Calculated properties

Crystal  Symmetry  System  Theory  Result
monoclinic Nb2RbPSe10  Pc  -  HSEsol, of the electrons alone, at long wavelengths  birefringence 0.574; refractive index 2.480
rhombohedral BaHfB2O6  R-3  -  DFT-r2SCAN  energy of formation -3.21 eV per atom
tetragonal Ir4Y5Ge10  P4/mbm  (101) face  DFT-r2SCAN  work function 3.97 eV
hexagonal Ta2CaN3  P6_3/mcm  (10-10) face  DFT-r2SCAN  surface energy 1.69 J/m²